Computed values

ThCu2P2 in P-3m1, (10-11) surface, slab: large | the study of adsorption in HSE06 (starting from r2SCAN's structures) (remark: at this coverage) | adsorption energy of H by HSE06 0.99 eV
ZrNiSi2 in Cmcm, (131) surface | the study of adsorption in HSE06 (starting from r2SCAN's structures) | adsorption energy of H by HSE06 -0.28 eV
GaAlSb2(11-20) in R3m | the study of adsorption in HSE06 (starting from r2SCAN+rVV10's structures) (remark: at this coverage) | adsorption energy of H by HSE06 0.48 eV
Ti6GaGe(0001) in P-6m2 | the study of adsorption in HSE06 (starting from r2SCAN's structures) (remark: on one of two sides that nearly tie) | adsorption energy of H by HSE06 -1.501 eV
Ni5S8(100) in F-43m | the study of adsorption in HSE06 (starting from r2SCAN's structures) | adsorption energy of H by HSE06 -0.36 eV | adsorption energy of CO by HSE06 -0.409 eV | adsorption energy of H less that of CO by HSE06 0.05 eV
Zr2O(11-22) in P312 | the study of adsorption in HSE06 (starting from r2SCAN's structures) | adsorption energy of H by HSE06 -1.39 eV
NbGeSb(001) in P4/nmm | the study of adsorption in HSE06 (starting from r2SCAN's structures) | adsorption energy of H by HSE06 0.14 eV
Zr3TiAs4(100) in Pm-3m | the study of adsorption in HSE06 (starting from r2SCAN's structures) (remark: on one of two sides that nearly tie) | adsorption energy of H by HSE06 0.25 eV | adsorption energy of OH by HSE06 -1.026 eV | adsorption energy of H less that of OH by HSE06 1.28 eV
CaRuSi2(100) in P21/m | the study of adsorption in HSE06 (starting from r2SCAN's structures) | adsorption energy of H by HSE06 -0.37 eV | adsorption energy of N by HSE06 -0.43 eV | adsorption energy of H less that of N by HSE06 0.058 eV
Cs2ZnSe2(010) in Ibam | the study of adsorption in HSE06 (starting from r2SCAN+rVV10's structures) | adsorption energy of H by HSE06 1.83 eV
Hf4GaN2(130) in Cmcm | the study of adsorption in HSE06 (starting from r2SCAN's structures) | adsorption energy of H by HSE06 -1.43 eV
ZrNiZn4(10-11) in R3m | the study of adsorption in HSE06 (starting from r2SCAN's structures) | adsorption energy of H by HSE06 -0.56 eV | adsorption energy of S by HSE06 -1.42 eV | adsorption energy of H less that of S by HSE06 0.86 eV